Q: What does PBE0 give for potassium aluminium molybdate (space group No. 164)?
A: The formation energy is -2.29 eV/atom.

Task: estimate the LDA result for NbN/AlN (14 ML)/GaN at +0% strain with In in channel layer 4 (remark: planes in order from the GaN).
Answer: sheet density 42.7 10¹²/cm², mean barrier height 1.65 eV, least buckling of a nitride plane 0.53 Å, depth of the electron gas 7.22 Å and subband splitting 0.987 eV

Task: estimate the HSE (33% exact exchange) result for a cubic GaN crystal with 10^15.5 magnesium atoms per cubic centimeter, grown at a temperature of 750 °C and an anion share of 1.
Answer: acceptor level 0.351 eV

Task: estimate the r2SCAN result for Ti3Nb2Ge3 (space group No. 8).
Answer: formation energy -0.65 eV/atom

Q: What does r2SCAN give for LiMg2AlO4 (space group No. 65)?
A: The electronic permittivity by r2SCAN is 2.95.

Task: estimate the r2SCAN result for Pr3Pd6Ga2 (space group Immm).
Answer: formation energy -0.82 eV/atom

Task: estimate the r2SCAN result for Na2CaMg (space group No. 99).
Answer: density 1.33 g/cm³, energy above competing phases 38 meV/atom, cohesive energy 1.50 eV/atom and states at Fermi level 0.61 per eV per atom

Task: estimate the r²SCAN+rVV10 result for CsScTe2 (space group No. 166).
Answer: formation energy -1.48 eV/atom

Q: What does r2SCAN give for H|Ge1Si1|H at +0.4% strain with 16.5×10¹² holes per cm²?
A: The Stark shift of the gap is 20 meV.

Q: What does r2SCAN give for Ca(HF)(AsF6)2 (space group No. 14)?
A: The formation energy is -2.59 eV/atom.

Q: What does r2SCAN give for Ca5Sb3Cl (space group No. 193)?
A: The net magnetic moment is 0.00 μB/atom.

Task: estimate the the study of a defect (r²SCAN+rVV10, against HSE06's band edges) result for a H interstitial in WSeBr (space group No. 216).
Answer: defect's formation energy in mid-gap, under the growth that favours it 2.11 eV and formation energy of interstitial H⁺ at the valence-band top 1.48 eV

Task: estimate the HSE06+D3 result for Li2PdCl6 (space group No. 148).
Answer: electronic permittivity 3.93, lowest optical vibration at Γ 94 cm⁻¹ and highest vibration at Γ, with the longitudinal shift 389 cm⁻¹

Task: estimate the HSE06 defect energies in mass action result for 10^17.2 cm⁻³ Cd-doped GaSe from growth at 900 °C and anion share 1.
Answer: log10 of the holes per cm³ 15.90, log10 of the solubility per cm³ 17.39 and supersaturation -0.0746 eV

Q: What does LDA give for Ba2ScInO5 (space group No. 46)?
A: The density is 6.05 g/cm³.

Q: What does PBEsol give for Tb2TiN2S2 (space group No. 64)?
A: The volume is 15.6 Å³/atom.